Computed values

compound	space group	system	theory	remark	surface energy per unit area [J m⁻²]
ThHf2Fe9(10-10) surface	P6_3/mmc, no. 194	-	r²SCAN	-	2.22
ScPtZn2(221) surface	Fm-3m, no. 225	-	r²SCAN	-	1.57
A15 Nb3Ga(211) surface	-	-	r²SCAN	-	2.03
Be3Al2C3(01-11) surface	P3m1, no. 156	-	r²SCAN	may be polar	2.00
Fe11Co2Pt3(210) surface	Pm-3m, no. 221	-	r²SCAN	-	2.42
Zr2AlN	P63/mmc	(10-11) surface, another cut	r²SCAN	-	1.75
MnFeCoSi	F-43m	(331) surface	r²SCAN	-	2.41
CoB(10-14) surface	R-3m, no. 166	no spin	r²SCAN	-	2.26